Computed values

[r²SCAN+rVV10] C18H20N2S2 (P-1): energy separation between the two highest valence bands = 0.02 eV